Formula  Symmetry  Case  Functional  Distance from N to In (the 4 nearest In) [Å]  Stretching force constant between N and In (the 4 nearest In) [eV/Å²]
zinc blende InP  F-43m, #216  nitrogen on the phosphorus site, zero net charge  r²SCAN  2.26  4.8